First-principles data

C17H15N7O (P-1)
functional: r2SCAN+rVV10
average Bader charge of C: 0.36 e
average Bader charge of H: 0.15 e
average Bader charge of O: -1.24 e
average Bader charge of N: -1.01 e

Lu2WO6 (P212121)
functional: r2SCAN
average Bader charge of Lu: 2.26 e
average Bader charge of W: 3.14 e
average Bader charge of O: -1.28 e

CsCdHSe2 (Cmme)
functional: r2SCAN+rVV10
average Bader charge of Cs: 0.79 e
average Bader charge of Cd: 0.73 e
average Bader charge of H: 0.14 e
average Bader charge of Se: -0.83 e

NH4FeCl3 (P1)
functional: r2SCAN+U+rVV10
average Bader charge of N: -1.14 e
average Bader charge of H: 0.49 e
average Bader charge of Fe: 1.34 e
average Bader charge of Cl: -0.73 e

Tb2Ti2O5S2 (I4/mmm)
functional: r2SCAN
average Bader charge of Tb: 2.06 e
average Bader charge of Ti: 2.33 e
average Bader charge of O: -1.24 e
average Bader charge of S: -1.29 e

RbK2Zn2F7 (I4/mmm)
functional: r2SCAN
average Bader charge of Rb: 0.90 e
average Bader charge of K: 0.89 e
average Bader charge of Zn: 1.51 e
average Bader charge of F: -0.81 e

Sc2Ni12Ge7 (P-6)
functional: r2SCAN
average Bader charge of Sc: 1.62 e
average Bader charge of Ni: -0.16 e
average Bader charge of Ge: -0.18 e

K2Li14Zr3O14 (Immm)
functional: r2SCAN
average Bader charge of K: 0.84 e
average Bader charge of Li: 0.88 e
average Bader charge of Zr: 2.59 e
average Bader charge of O: -1.55 e

Y8Si3Te3Se (R-3m)
functional: r2SCAN+rVV10
average Bader charge of Y: 1.59 e
average Bader charge of Si: -2.25 e
average Bader charge of Te: -1.48 e
average Bader charge of Se: -1.52 e

Ba5Rh3 (P63/mcm)
functional: r2SCAN
average Bader charge of Ba: 0.98 e
average Bader charge of Rh: -1.63 e

Y8Ru3Pt2 (Cmmm)
functional: r2SCAN
average Bader charge of Y: 1.47 e
average Bader charge of Ru: -2.23 e
average Bader charge of Pt: -2.52 e

bismuth oxide fluoride (Pnma)
functional: r2SCAN
average Bader charge of Bi: 2.04 e
average Bader charge of O: -1.23 e
average Bader charge of F: -0.81 e

Rb2InTiI6 (P-1)
functional: r2SCAN+U+rVV10
average Bader charge of Rb: 0.86 e
average Bader charge of In: 0.67 e
average Bader charge of Ti: 1.64 e
average Bader charge of I: -0.67 e

Nb14VSn (P4/mmm)
functional: r2SCAN
average Bader charge of Nb: 0.05 e
average Bader charge of V: 0.29 e
average Bader charge of Sn: -0.96 e

BaGa2Br8 (P2/c)
functional: r2SCAN+rVV10
average Bader charge of Ba: 1.58 e
average Bader charge of Ga: 1.41 e
average Bader charge of Br: -0.55 e

CuNiAsS2 (Cmc21)
functional: r2SCAN
average Bader charge of Cu: 0.59 e
average Bader charge of Ni: 0.42 e
average Bader charge of As: 0.29 e
average Bader charge of S: -0.65 e